non-crystalline InGaZnO4 carrying 6.9 OH per nm² of surface, surface Ga atom (bonded to 4 O, and to Cl of the adsorbate; 2.0 Å below the adsorbate-free surface's top heavy atom) beside reacted TaCl5 (split into Cl4Ta (on In and O) and Cl (on Ga)), θ = 0.86 nm⁻² by PBEsol ΔSCF on r2SCAN+rVV10 geometries (remark: its lab check passed, but had no case like this; one small patch, and a learned potential made the glass; the surface is metastable, as it has a lower form; its calibration, in a metal, may not carry over; other products may be lower) → Ga 2p3/2 binding energy (referenced to the vacuum level of the adsorbate-free surface, calibrated to one measured line) 1121.74 eV